DFT results

| compound | space group | system | theory | median mean free path of heat-carrying phonons [nm] | v_median of heat-carrying phonons [km/s] | median lifetime of heat-carrying phonons [ps] |
|---|---|---|---|---|---|---|
| Ti6O | P-31m | at 300 K | r2SCAN | 22 | 2.9 | 8.5 |
| BaW2TeO9 | P21, No. 4 | at 300 K | r2SCAN | 9.1 | 1.7 | 5.3 |
| hexagonal Mn5Si3 | P63/mcm, No. 193 | at 300 K | r2SCAN | 23 | 3.3 | 7.5 |
| β-tellurium monoiodide | - | at 600 K | r2SCAN+rVV10 | 3.3 | 1.2 | 3.2 |